DFT results

## AgCaCu<sub>2</sub>F<sub>8</sub> (I-4)
r²SCAN results
remark: has imaginary modes
wavenumber of the most imaginary phonon mode: -73 cm⁻¹

## InMgTe<sub>3</sub>Y (Cmcm)
r2SCAN+rVV10 results
remark: has imaginary modes
wavenumber of the most imaginary phonon mode: -15 cm⁻¹
high-frequency edge of the phonon DOS: 293 cm⁻¹
maximum longitudinal phonon frequency at the Gamma point: 292 cm⁻¹

## AgCuF<sub>5</sub> (Cmcm)
r2SCAN+rVV10 results
remark: has imaginary modes
wavenumber of the most imaginary phonon mode: -44 cm⁻¹

## MnO<sub>4</sub>Pt (I4<sub>1</sub>md)
r2SCAN+U results
remark: has imaginary modes
wavenumber of the most imaginary phonon mode: -104 cm⁻¹

## O<sub>3</sub>SeSr (Pnma)
r²SCAN results
remark: has imaginary modes
wavenumber of the most imaginary phonon mode: -17 cm⁻¹
high-frequency edge of the phonon DOS: 821 cm⁻¹
maximum longitudinal phonon frequency at the Gamma point: 821 cm⁻¹

## Ba<sub>3</sub>Fe<sub>2</sub>HfO<sub>8</sub> (P-3m1)
r2SCAN+U results
remark: has imaginary modes
wavenumber of the most imaginary phonon mode: -105 cm⁻¹
high-frequency edge of the phonon DOS: 821 cm⁻¹
maximum longitudinal phonon frequency at the Gamma point: 812 cm⁻¹

## AgMoO<sub>5</sub>Pd (C2/c)
r²SCAN results
remark: has imaginary modes
wavenumber of the most imaginary phonon mode: -116 cm⁻¹

## cubic antiperovskite AsNSr<sub>3</sub>
r2SCAN+rVV10 results
remark: has imaginary modes
wavenumber of the most imaginary phonon mode: -49 cm⁻¹
high-frequency edge of the phonon DOS: 455 cm⁻¹
maximum longitudinal phonon frequency at the Gamma point: 391 cm⁻¹

## F<sub>11</sub>Ge<sub>2</sub>Sr (Ima2)
r²SCAN results
remark: has imaginary modes
wavenumber of the most imaginary phonon mode: -99 cm⁻¹
high-frequency edge of the phonon DOS: 723 cm⁻¹
maximum longitudinal phonon frequency at the Gamma point: 716 cm⁻¹

## As<sub>2</sub>Ca<sub>3</sub>O<sub>8</sub> (C2/m)
r²SCAN results
remark: has imaginary modes
wavenumber of the most imaginary phonon mode: -52 cm⁻¹
high-frequency edge of the phonon DOS: 886 cm⁻¹
maximum longitudinal phonon frequency at the Gamma point: 886 cm⁻¹

## CaMn<sub>2</sub>P<sub>2</sub> (I4/mmm)
r²SCAN results
remark: has imaginary modes
wavenumber of the most imaginary phonon mode: -14 cm⁻¹

## K2CuP2O7 (P-421m)
r²SCAN results
remark: has imaginary modes
wavenumber of the most imaginary phonon mode: -23 cm⁻¹
high-frequency edge of the phonon DOS: 1240 cm⁻¹
maximum longitudinal phonon frequency at the Gamma point: 1240 cm⁻¹